wolframite-type NiMoO4 [P2/c], Hf substituting for Ni, 1 in 4; DFT-PBEsol (remark: not the ground state); net spin moment of the cell: 4 μB; largest spin moment on one atom: 1.261 μB